DFT results

At the r2SCAN+rVV10 level, a Ba$_3$SiO$_5$(110)/BiNbO$_4$(010) junction shows an ideal work of separation of 1.54 J m-2, a minimum distance across the interface d$_{min}$ of 2.14 Å and an interfacial dipole shift of -1.34 eV.
At the r2SCAN+rVV10 level, a LaMg$_3$(100)/Pb$_2$ZrTiO$_6$(110) [perovskite (100)] junction (remark: this method failed a lab check: work of separation) shows an ideal work of separation of 1.76 J m-2.
According to r2SCAN+rVV10, Al(111)/Ti-terminated PbTiO$_3$(100) (remark: this method failed its lab check) has an ideal work of separation of 1.21 J m-2, an adhesion work (no more than twice the surface energy of the metal) of 1.21 J m-2 and an angle of contact of 80 deg.
At the r2SCAN+rVV10 level, a KNO$_3$(11-20)/SmSF(001) junction shows an ideal work of separation of 0.45 J m-2, a minimum distance across the interface d$_{min}$ of 2.46 Å and an interfacial dipole shift of -1.71 eV.
At the r2SCAN+rVV10 level, Fm-3m YP(100) on C2/m Ni3Sn4(001) shows an ideal work of separation of 1.29 J m-2, a minimum distance across the interface d$_{min}$ of 2.27 Å and a work function of the film minus that of the substrate of -0.38 eV.
At the r2SCAN+rVV10 level, a tetragonal GeO$_2$(110)/CdSiAs$_2$(101) junction shows an ideal work of separation of 0.69 J m-2, a minimum distance across the interface d$_{min}$ of 2.29 Å and an interfacial dipole shift of 0.99 eV.
According to r2SCAN+rVV10, Fe(110)/LiGaO$_2$(010) (remark: this method failed a lab check: a work of adhesion's change between two substrates) has an ideal work of separation of 1.89 J m-2, an adhesion work (no more than twice the surface energy of the metal) of 1.89 J m-2 and an angle of contact of 110 deg.
According to r2SCAN+rVV10, a HfW$_2$(111)/InSb(111)A junction (remark: this method failed a lab check: work of separation) has an ideal work of separation of 3.16 J m-2.